Calculated properties

amorphous In-Ga-Zn-O (In:Ga:Zn = 1:1:4), O atom (bonded to 1 In and 2 Zn; to 1 In and 3 Zn without the defect; 3.92 Å from the defect) at an O vacancy (charge +2; the missing O was bonded to 2 In, 1 Ga and 1 Zn; nearest metals In at 1.9 Å, Zn at 2.0 Å, Ga at 2.4 Å, In at 2.6 Å and Zn at 3.2 Å) by LAK on r2SCAN geometries (remark: such values missed their lab check; a learned potential made the glass) => oxygen-17 quadrupolar coupling C_Q 4.57 MHz
a-InZnO (In:Zn = 1:3), O atom (bonded to 1 In and 3 Zn at 1.96 to 2.13 Å) (the higher in coupling of 2 such), defect-free, quenched sample 4 by r2SCAN with semicore states (remark: such values missed their lab check; a learned potential made the glass) => oxygen-17 quadrupolar coupling C_Q 2.73 MHz
a-InGaZnO4 at a low density of 5.24 g/cm³, O atom (bonded to 1 In, 2 Ga and 1 Zn at 1.88 to 2.22 Å), defect-free, quenched sample 3 by LAK on r2SCAN geometries (remark: such values missed their lab check; a learned potential made the glass) => oxygen-17 quadrupolar coupling C_Q 2.06 MHz
amorphous In-Ga-Zn oxide (In:Ga:Zn = 3:2:1), O atom (bonded to 3 In and 1 Zn; 3.95 Å from the defect) at an O vacancy holding two H (charge +2; as one H on metal and a hydroxyl; the missing O was bonded to 2 In, 1 Ga and 1 Zn; nearest metals Ga at 1.9 Å, Zn at 2.4 Å, In at 2.7 Å, In at 3.0 Å and In at 3.7 Å) by r²SCAN (remark: such values missed their lab check; a learned potential made the glass) => oxygen-17 quadrupolar coupling C_Q 1.72 MHz, asymmetry parameter of the nuclear quadrupole interaction 0.56
amorphous In-Ga-Zn oxide (In:Ga:Zn = 3:1:2), O atom (bonded to 2 In and 2 Zn; to 2 In and 1 Zn without the defect; 3.66 Å from the defect) at an O vacancy holding one H (charge +1; as H on metal; the missing O was bonded to 2 In and 2 Zn; nearest metals Zn at 1.8 Å, In at 2.1 Å, In at 2.5 Å, Zn at 2.6 Å and In at 3.1 Å) by LAK on r2SCAN geometries (remark: such values missed their lab check; a learned potential made the glass) => oxygen-17 quadrupolar coupling C_Q -2.88 MHz
amorphous In-Ga-Zn-O (In:Ga:Zn = 4:2:3), O atom (bonded to 1 In and 2 Zn; to 2 In and 2 Zn without the defect; 3.50 Å from the defect) at an O vacancy (charge 0; the missing O was bonded to 1 In, 1 Ga and 1 Zn; nearest metals In at 1.4 Å, Zn at 1.9 Å, Zn at 2.7 Å, Ga at 3.1 Å and In at 3.4 Å) by HSE06 on r2SCAN geometries (remark: such values missed their lab check; a learned potential made the glass) => oxygen-17 quadrupolar coupling C_Q 3.10 MHz
a-InGaO (In:Ga = 1:2), O atom (bonded to 2 In and 2 Ga; 3.08 Å from the defect) at an O vacancy holding one H (charge +1; as H on metal; the missing O was bonded to 2 In and 1 Ga; nearest metals Ga at 1.9 Å, In at 2.2 Å, In at 2.4 Å, Ga at 3.0 Å and Ga at 3.4 Å) by r²SCAN (remark: such values missed their lab check; a learned potential made the glass) => oxygen-17 quadrupolar coupling C_Q -2.21 MHz, asymmetry parameter of the nuclear quadrupole interaction 0.14
a-InGaO (In:Ga = 2:1), O atom (bonded to 3 In and 1 Ga; 2.58 Å from the defect) at an O vacancy holding two H (charge 0; as two H on metals; the missing O was bonded to 3 In and 1 Ga; nearest metals Ga at 1.9 Å, In at 2.2 Å, In at 2.3 Å, In at 2.5 Å and In at 3.4 Å) by LAK on r2SCAN geometries (remark: such values missed their lab check; a learned potential made the glass) => oxygen-17 quadrupolar coupling C_Q -2.83 MHz